First-principles data

hydroxylated α-cristobalite SiO$_{2}$(101) (4.9 single silanols/nm²), reaction O-H* + MoO2Cl2 → O-MoO2Cl* + HCl at a full inhibitor layer of (dimethylamino)trimethylsilane (bound by SiMe3(NMe2) + H* → SiC3H9* + C2H7N; 2.5 per nm²), 1.63 nm² supercell, gas pressure 10 Pa by transition-state theory on ωB97M-V//r²SCAN+rVV10 (remark: not checked against measurements; with estimated vibrations) → Arrhenius activation energy of the reaction from the adsorbed state (400 °C) 0.89 eV, log10 of the rate constant of the reaction from the adsorbed state in s⁻¹ (400 °C) 3.9, log10 of the reverse rate constant in s⁻¹ (400 °C) 8.4, log10 of the reaction probability per collision (400 °C) -10.5